Within r2SCAN+rVV10 with HSE06 band edges, I4/mmm Pt2Si(101) on I4/mmm Sr4P2O(001) (remark: this method failed a lab check: a barrier's change between two metals on one substrate) is found to have an n-type Schottky barrier of 0.67 eV and a p-type Schottky barrier of 1.23 eV.

a ScCo/AlN(101̄0) Schottky junction was studied in r2SCAN with HSE06 band edges (remark: this method failed its lab check), where its n-type Schottky barrier equals 2.20 eV and its p-type Schottky barrier equals 3.41 eV.